{"formula": "C10H24Cu2N4O8", "sg": "P-1", "case": "at 8 GPa", "xc": "r2SCAN+D3(BJ)", "remark": "not the ground state; doubtful: two programs disagree under rVV10", "hole mass (harmonic mean over directions) [m_e]": 3.064, "largest spin moment on one atom [μB]": 0.644}
{"formula": "orthorhombic Fe₅Ni₄Si₃", "sg": "Imm2, orthorhombic", "case": "Imm2 ordering, 83% unlike pairs", "xc": "PBEsol+DMFT", "largest lasting moment of a d shell in the paramagnet [μB]": 0.930, "largest instantaneous moment of a d shell [μB]": 1.898, "mass enhancement of the quasiparticles": 2.000}
{"formula": "orthorhombic TbPtC₂", "sg": "Amm2, orthorhombic", "case": "+1% [100] uniaxial strain", "xc": "HSE12s", "net moment [μB/atom]": 1.54}
{"formula": "tetragonal Li₅PSe", "sg": "P4/mmm, tetragonal", "xc": "r²SCAN", "energy of formation [eV/atom]": -1.04}